{"formula": "NiCuAl2", "sg": "Imm2", "case": "(100) slab, 5.5-Å-thick slab", "xc": "DFT-PBE", "remark": "doubtful: it includes the strain energy of another functional's geometry", "surface energy [J/m²]": 1.37}
{"formula": "chalcopyrite CdGeAs2", "sg": "I-42d", "case": "(110) surface, 4.2 Å film", "xc": "DFT-PBE", "electron affinity [eV]": 4.33}
{"formula": "cuprite (red copper oxide)", "case": "(111) slab, 7.5-Å-thick slab", "xc": "vdW-DF-cx", "remark": "doubtful: it includes the strain energy of another functional's geometry", "surface energy [J/m²]": 1.08}
{"formula": "TiCrC2", "sg": "R-3m", "case": "(11-20) slab, 4.4-Å-thick slab", "xc": "DFT-PBEsol", "remark": "doubtful", "mean distance to the nearest neighbour [Å]": 1.967, "distance between the film's outermost nuclei [Å]": 3.043, "shortest distance between two atoms [Å]": 1.908}
{"formula": "InP (indium monophosphide)", "case": "(110) slab, 8.4-Å-thick slab", "xc": "PET-MAD-S 1.6 (machine-learned potential)", "surface energy [J/m²]": 0.71, "lab value": "surface energy = 0.86 J/m² (single crystal, (110) face, indentation bend fracture)"}
{"formula": "orthorhombic strontium zirconium trioxide", "sg": "Pnma", "xc": "DFT-PBE", "theoretical widest gap near the Fermi level [eV]": 3.712, "theoretical gap between filled and empty levels [eV]": 3.712}
{"formula": "ZnO (zinc monoxide)", "case": "(10-10) slab, 5.7-Å-thick slab", "xc": "DFT-PBEsol", "electron affinity [eV]": 4.61, "lab value": "electron affinity = 4.6 eV (single crystal, (10-10) face, sputtered and annealed, extrapolated to time zero after annealing, ARUPS)"}
{"formula": "Li2Zn", "sg": "R3m", "case": "(11-20) slab, 10.0-Å-thick slab", "xc": "PBE+D4", "work function [eV]": 2.80}
{"formula": "LiNiP", "sg": "P4/nmm", "case": "(100) slab, 9.3-Å-thick slab", "xc": "DFT-PBE", "work function [eV]": 4.35}
{"formula": "In3P2As", "sg": "I-4m2", "xc": "PET-OMat-S (machine-learned potential)", "remark": "without LO-TO splitting", "top optical phonon [cm⁻¹]": 302}
{"formula": "Mg2Si", "sg": "Fm-3m", "case": "(110) surface, 8.9 Å film", "xc": "SCAN", "electron affinity [eV]": 3.20}
{"formula": "TiGeSi", "sg": "Fdd2", "case": "(010) slab, 4.3-Å-thick slab", "xc": "DFT-PBE", "density of states within about 0.2 eV of the Fermi level [states/eV per atom]": 0.746}
{"formula": "MgSnSSe", "sg": "R3m", "case": "(11-20) slab, 3.9-Å-thick slab", "xc": "HSE06@PBE", "theoretical band gap [eV]": 3.04}
{"formula": "InAlN2", "sg": "P3m1", "case": "(11-20) slab, 10.0-Å-thick slab", "xc": "DFT-PBEsol", "theoretical smallest direct gap [eV]": 0.952, "lab value": "Al0.5In0.5N (alloy, wurtzite, P63mc): optical gap = 2.56 eV (film, sputtered on sapphire, degenerate n-type 10^20-10^21 cm-3, Burstein-Moss shifted)"}
{"formula": "CdZnTe2", "sg": "R3m", "case": "(11-20) slab, 8.9-Å-thick slab", "xc": "DFT (LDA)", "ionization potential [eV]": 5.45}
{"formula": "MoSSe", "sg": "P-6m2", "case": "neutral Mo vacancy (next to 6 S), biaxial ε∥ = +0.8% on (0001), 24 atoms/cell", "xc": "PBE+D3(BJ)", "remark": "doubtful: the moment doesn't fit the electron count, so bands are partly filled on this k-mesh", "net spin moment of the cell [μB]": 1.685, "largest spin moment on one atom [μB]": 0.250}